Computed values

Formula, Case, Theory, Smallest S-Rh spacing around the S solute [Å], Bader charge of solute S [e], Voronoi volume of the S solute [Å³]
S-doped Rh Σ5 (310)[001] symmetric tilt grain boundary (fcc), "optimal segregation site, A = 0.91 nm² per solute atom", r²SCAN, 2.25, -0.35, 11.9